Crystal	Space group	System	Functional	Remark	Result
Au3FeCr2Hf3Si6	F222	-	PBEsol+DMFT	-	maximum PM-phase persistent d-shell moment 2.745 Bohr magnetons; maximum instantaneous local moment of a d shell 3.158 Bohr magnetons
Cs2AgCuCl6	I4/mmm	-	PBEsol+DMFT	-	maximum PM-phase persistent d-shell moment 0.008 Bohr magnetons; maximum instantaneous local moment of a d shell 0.312 Bohr magnetons; mass enhancement m*/m 1.001
PtNi5Ga2	I4/mmm	-	PBEsol+DMFT	-	maximum PM-phase persistent d-shell moment 0.207 Bohr magnetons; maximum instantaneous local moment of a d shell 1.017 Bohr magnetons
MnMo4B2Si	Fmmm	neutral antisite B on the Si sublattice (BSi), 32-atom cell	PBEsol+DMFT	not the ground state	maximum PM-phase persistent d-shell moment 1.942 Bohr magnetons; maximum instantaneous local moment of a d shell 2.583 Bohr magnetons
MnNaCs2H6	P-3m1	-	PBEsol+DMFT	-	maximum PM-phase persistent d-shell moment 2.261 Bohr magnetons; maximum instantaneous local moment of a d shell 2.536 Bohr magnetons
Zn5Pt5La2	Pmmm	Fe replacing Pt (FePt) (next to 6 Zn), 1 in 10	PBEsol+DMFT	-	maximum PM-phase persistent d-shell moment 2.499 Bohr magnetons; maximum instantaneous local moment of a d shell 2.670 Bohr magnetons
Zn2Pd9Ta	P4/mmm	-	PBEsol+DMFT	-	maximum PM-phase persistent d-shell moment 0.038 Bohr magnetons; maximum instantaneous local moment of a d shell 0.763 Bohr magnetons
β-chromium heminitride	-	-	PBEsol+DMFT	-	maximum PM-phase persistent d-shell moment 0.432 Bohr magnetons; maximum instantaneous local moment of a d shell 2.039 Bohr magnetons